1. InGaZnO₄ (amorphous), In atom (bonded to 5 O at 2.05 to 2.42 Å), non-defective cell, melt-quench realization 6: DFT (r2SCAN) (remark: such values missed their lab check, which had only other elements; a learned potential made the glass) ¹¹⁵In NQCC (C_Q) 229 MHz, η (EFG) 0.18